| Compound | Symmetry | Method | Result |
|---|---|---|---|
| cubic K3SbS4 | I-43m, #217 | r2SCAN+rVV10 | nearest neighbours (Sb–S) 2.36 Å; nearest neighbours (K–S) 3.13 Å |
| cubic Y12Co6Al | Im-3, #204 | r2SCAN meta-GGA | nearest neighbours (Co–Co) 2.17 Å; nearest neighbours (Y–Co) 2.73 Å; nearest neighbours (Y–Al) 3.46 Å |
| rhombohedral Na2Pt3Ga | R-3m, #166 | r2SCAN meta-GGA | nearest neighbours (Pt–Ga) 2.56 Å; nearest neighbours (Na–Na) 2.93 Å |
| hexagonal BaMg6Zn4 | P-6m2, #187 | r2SCAN meta-GGA | nearest neighbours (Mg–Zn) 2.69 Å; nearest neighbours (Zn–Zn) 2.74 Å; nearest neighbours (Ba–Mg) 3.58 Å |
| monoclinic Cu2Ge(PO4)2(OH)2·4H2O | P21/c, #14 | r2SCAN meta-GGA | nearest neighbours (H–O) 0.97 Å; nearest neighbours (P–O) 1.53 Å; nearest neighbours (Ge–O) 1.86 Å; nearest neighbours (Cu–O) 1.95 Å |
| monoclinic Sr(SH)2·2H2O | C2/m, #12 | r2SCAN+rVV10 | nearest neighbours (O–H) 0.98 Å; nearest neighbours (H–S) 1.35 Å; nearest neighbours (Sr–O) 2.56 Å |
| tetragonal NaLiAg2I4 | I-4, #82 | r2SCAN+rVV10 | nearest neighbours (Li–I) 2.75 Å; nearest neighbours (Ag–I) 2.83 Å; nearest neighbours (Na–I) 3.00 Å |
| orthorhombic V3CrAl2 | Cmmm, #65 | r2SCAN meta-GGA | nearest neighbours (Cr–Cr) 2.48 Å; nearest neighbours (V–V) 2.61 Å; nearest neighbours (Al–Al) 2.62 Å; nearest neighbours (Cr–Al) 2.74 Å |